Computed values

compound & space group & case & functional & remark & a$_{iso}$ for calcium-43 [MHz] & anisotropic ⁴³Ca hyperfine constant b (A∥ = a + 2b) [MHz] \\
\hline
AlN & - & pair made of a substitutional Li impurity at the Al site and a substitutional Ca impurity at the Al site, charge -2, spin 1/2, about Cs symmetry, nucleus: Ca with 5 N at 2.16 to 2.78 Å, part of the defect, 2.16 Å from the atom with the most spin & r2SCAN on HSE06 geometries & the isotropic part lacks core polarization & -17.8 & -7.29 \\
monoclinic HfO$_2$ & P2$_1$/c & pair made of interstitial Li and a substitutional Ca impurity at the Hf site, charge 0, spin 1/2, about C1 symmetry, nucleus: Ca with 7 O at 2.21 to 2.41 Å and 1 Li at 2.34 Å, part of the defect, 2.36 Å from the atom with the most spin & DD-PBE0 on HSE06 geometries & this charge is never the stable one; the isotropic part lacks core polarization & -2.42 & -1.68 \\